Computed values

* PdSeS (space group No. 29): rVV10 (remark: doubtful) isotropic shear modulus μ (Hill approximation) 21.44 GPa, modulus of elasticity (Hill average) 55.65 GPa, Poisson's ratio νH in the Hill approximation 0.298, polycrystalline P-wave velocity 3.633 km/s, speed of sound (shear waves, polycrystal) 1.948 km/s, θD from elastic constants 233.6 K
* LaPdSb2 (space group No. 129): DFT-PBEsol mass per unit volume 8.171 g/cm³, average nearest-neighbour interatomic distance 2.960 Å, lattice constant a 4.475 Å, c-axis lattice parameter 9.922 Å, ⟨dNN⟩ (Pd site, 8-fold coordination) 2.923 Å
* Cd2ReC2 (space group No. 44): DFT-PBEsol cell volume per atom 18.4 Å³/atom
* CuHgSBr (space group Pmma), +3% biaxial strain in the (100) plane: DFT (LDA) (remark: doubtful: it relaxed to a cell whose proportions differ from the given one's by over 8%) conduction-band effective mass 0.28 m0